Calculations on the reaction MoO2(acac)2 → MoO2(acac)* + acac* (MoO2(acac)2 = bis(acetylacetonato)dioxomolybdenum) on amorphous WO3 with 4.1 OH/nm² (model of the native oxide on W) (1.46 nm² cell) with r²SCAN+rVV10 (remark: this method missed its lab check on barriers; a higher saddle may lie on the way; an approximate top, which may be no true saddle; one patch of a glass that a learned potential made) yield an activation barrier (from the adsorbed state) of 0.90 eV and a transition-state energy (relative to the separated reactants) of -0.61 eV.
Calculations on the reaction HfCp(OMe)3 → Hf(C5H5)(OMe)2* + OMe* (HfCp(OMe)3 = (cyclopentadienyl)trimethoxohafnium) at a full inhibitor layer of butanethiol (bound by BuSH → C4H9S* + ½ H2; 6.1 per nm²), less one molecule per cell, on clean Cu(111) surface (1.48 nm² cell) with optB88-vdW//r²SCAN+rVV10 (remark: not checked against measurements; a product has no bond to the surface, and might desorb; includes a rearrangement of the surface; the inhibitors move aside, over an unknown barrier) yield a reaction energy (from the separated reactants to the adsorbed products) of 0.85 eV.
With transition-state theory on optB88-vdW//r²SCAN+rVV10, we obtain for the reaction O-H* + HfCl4 → O-HfCl3* + HCl at a full inhibitor layer of benzotriazole (bound by benzotriazole + OH* → C6H4N3* + H2O; 4.2 per nm²), less one molecule per cell, on amorphous HfO2 with 6.7 OH per nm² (1.19 nm² cell, gas at 10 Pa) (remark: not checked against measurements; an unconfirmed saddle; one patch of a glass that a learned potential made; with estimated vibrations) a Arrhenius activation energy of the reaction from the adsorbed state (250 °C) of 1.07 eV, a log10 of the rate constant of the reaction from the adsorbed state in s⁻¹ (250 °C) of 2.8 and a log10 of the reaction probability per collision (250 °C) of -5.1.
Calculations on the reaction [C6H5FN]* + MoCl5 → Cl* + [C6H5FN]MoCl4 at a full inhibitor layer of FC6H4NH2 (bound by FC6H4NH2 + OH* → C6H5NF* + H2O; 3.6 per nm²), less one molecule per cell, on amorphous Al2O3 surface bearing 7.2 OH groups per nm² (1.11 nm² cell) with rev-vdW-DF2//r²SCAN+rVV10 (remark: not checked against measurements; from a constrained structure, not a true saddle; one patch of a glass that a learned potential made; the products lie above the transition state; the slab has a lower form) yield a transition-state energy (relative to the separated reactants) of 0.14 eV.